First-principles data

r²SCAN gives MnCuPt8 (P4/m) (remark: not the ground state) a DOS within ~0.4 eV of EF of 0.968 states/eV per atom, a spin polarisation near the Fermi level of 1.90 %, a maximum zone-centre phonon frequency ω_max of the modelled cell of 206.8 cm^-1, a max. atomic spin moment ms of 4.143 Bohr magnetons and a CuPt4–MnPt4 mixing energy (I4/m endmembers as reference) of -5.135 meV/atom.

HSE gives In4AsN3 (Pm-3m) a DOS within ~0.4 eV of EF of 0.187 states/eV per atom and a maximum zone-centre phonon frequency ω_max of the modelled cell of 340.8 cm^-1.

AM05 gives Co4NiPtGa6 (I4/mmm) a DOS within ~0.4 eV of EF of 0.444 states/eV per atom.

v2-sregTM predicts that Ti4S3Se3Te2 (P3m1) has a DOS within ~0.4 eV of EF of 0.471 states/eV per atom.

GGA-PBEsol gives CoAgNi4Ga2 (I4/mmm) a DOS within ~0.4 eV of EF of 0.976 states/eV per atom, a spin polarisation near the Fermi level of -50.15 %, a Hill shear modulus of 72.30 GPa, an E_VRH of 192.1 GPa, a maximum zone-centre phonon frequency ω_max of the modelled cell of 302.5 cm^-1 and a max. atomic spin moment ms of 1.396 Bohr magnetons.

MS-B86bl predicts that Zr2ScAl9 intermetallic (P-3m1) has a DOS within ~0.4 eV of EF of 0.365 states/eV per atom and a ScAl3–ZrAl3 mixing energy (Pm-3m endmembers as reference) of -0.304 meV/atom.

r²SCAN+D3(BJ) gives Ca2AlF8 (C2/m) (+4.5% shear strain between [100] and [010]) a DOS within ~0.4 eV of EF of 1.049 states/eV per atom, a strain energy per atom of 1.252 meV/atom and a shearing stress of 0.721 GPa.

HSE predicts that the tantalum titanium nitride Ta5TiN6 (Imm2) has a DOS within ~0.4 eV of EF of 0.104 states/eV per atom.

r²SCAN gives AlB2-type VB2 (P6/mmm) a DOS within ~0.4 eV of EF of 0.371 states/eV per atom, a ħω_p (directional average) of 6.147 eV, a Drude plasma frequency for light polarized in the basal plane of 5.784 eV, an intraband plasma energy for polarisation parallel to the c axis of 6.816 eV, a (ρλ)_avg over directions of 7.268 10⁻¹⁶ Ω m² and a (ρλ)_ab of 7.978 10⁻¹⁶ Ω m².

LDA gives Mo4S2Se5Te (P3m1) (on the lattice of Ti4S2Se5Te) a DOS within ~0.4 eV of EF of 0.705 states/eV per atom.

r²SCAN+rVV10 predicts that VAu intermetallic (P2/m) (remark: doubtful: the cells may differ in a second way, such as a distortion that only some of them made, so their differences needn't come from the stated change) has a DOS within ~0.4 eV of EF of 0.978 states/eV per atom.

HSE predicts that NbSi5C6 (P3m1) has a DOS within ~0.4 eV of EF of 0.155 states/eV per atom.

BEEF-vdW gives the aluminum hafnium nitride Al2HfN2 (C2/m) a DOS within ~0.4 eV of EF of 0.299 states/eV per atom.

LAK gives pyrite-type platinum dibismuthide (Pa-3) a DOS within ~0.4 eV of EF of 0.398 states/eV per atom.

OFR2 predicts that La6As2PSb3 (C2/m) has a DOS within ~0.4 eV of EF of 0.179 states/eV per atom.

GGA-PBEsol gives Nb9Fe2Ru intermetallic (C2/m) a DOS within ~0.4 eV of EF of 0.801 states/eV per atom, a Hill shear modulus of 78.22 GPa, an E_VRH of 208.8 GPa, a maximum zone-centre phonon frequency ω_max of the modelled cell of 272.0 cm^-1, a Nb3Ru–Nb3Fe mixing energy (P4/mmm endmembers as reference) of 1.304 meV/atom and a polycrystalline Poisson's ratio ν (Hill average) of 0.335.

r²SCAN gives Ba3Lu2O7 (I4/mmm) (at 3 GPa) a DOS within ~0.4 eV of EF of 0.797 states/eV per atom.

GGA-PBEsol gives AgMg5 intermetallic (P-62m) a DOS within ~0.4 eV of EF of 0.308 states/eV per atom and a maximum zone-centre phonon frequency ω_max of the modelled cell of 279.6 cm^-1.

LAK predicts that LaYNi2 intermetallic (Pm) has a DOS within ~0.4 eV of EF of 0.729 states/eV per atom.

r²SCAN predicts that the hafnium nickel germanide HfNiGe (Pnma) has a DOS within ~0.4 eV of EF of 0.350 states/eV per atom, a Hill shear modulus of 94.84 GPa, an E_VRH of 241.1 GPa, a polycrystalline Poisson's ratio ν (Hill average) of 0.271, an aggregate compressional wave velocity VP of 5.151 km/s and a polycrystalline transverse sound velocity of 2.887 km/s.

r²SCAN predicts that MgPt2Co intermetallic (C2/m) has a DOS within ~0.4 eV of EF of 0.575 states/eV per atom, a spin polarisation near the Fermi level of -46.45 %, a maximum zone-centre phonon frequency ω_max of the modelled cell of 357.1 cm^-1 and a max. atomic spin moment ms of 2.134 Bohr magnetons.

r²SCAN predicts that Mg2Hf5Zr3Zn2 intermetallic (Imm2) has a DOS within ~0.4 eV of EF of 0.720 states/eV per atom, a Hill shear modulus of 44.50 GPa, an E_VRH of 114.1 GPa, a maximum zone-centre phonon frequency ω_max of the modelled cell of 244.9 cm^-1, a MgZr4Zn–MgHf4Zn mixing energy (P4/mmm endmembers as reference) of 6.500 meV/atom and a polycrystalline Poisson's ratio ν (Hill average) of 0.282.

GGA-PBEsol predicts that Hf2TiMnAl3 intermetallic (P6mm) has a DOS within ~0.4 eV of EF of 0.764 states/eV per atom, a spin polarisation near the Fermi level of 17.01 % and a max. atomic spin moment ms of 1.583 Bohr magnetons.

r²SCAN+SOC gives LuPd (P21/m) a DOS within ~0.4 eV of EF of 0.563 states/eV per atom.

SCAN gives Nb4CuIn (I422) a DOS within ~0.4 eV of EF of 0.867 states/eV per atom.

r²SCAN+SOC gives Pd6In3Ti2Ga (Cmmm) a DOS within ~0.4 eV of EF of 0.460 states/eV per atom.

HSE gives Sn3Ge2CPb2 (R3m) a DOS within ~0.4 eV of EF of 0.197 states/eV per atom.

MS-PBEl gives the platinum palladium boride Pt2PdB (Imma) a DOS within ~0.4 eV of EF of 0.535 states/eV per atom.

r²SCAN gives the vanadium molybdenum silicide VMoSi4 (C2/m) a DOS within ~0.4 eV of EF of 0.319 states/eV per atom.

optB88-vdW gives the barium gold arsenide BaAuAs (P-6m2) a DOS within ~0.4 eV of EF of 0.130 states/eV per atom.

HSE gives Ga3AlSb2PN (Pm) a DOS within ~0.4 eV of EF of 0.080 states/eV per atom, a Hill shear modulus of 45.70 GPa, an E_VRH of 114.2 GPa, a maximum zone-centre phonon frequency ω_max of the modelled cell of 528.6 cm^-1, a Ga3AlSb3N–Ga3AlP3N mixing energy (Pmm2 endmembers as reference) of 13.38 meV/atom and a polycrystalline Poisson's ratio ν (Hill average) of 0.249.

WC predicts that Mo3AlCN (P-3m1) has a DOS within ~0.4 eV of EF of 0.803 states/eV per atom.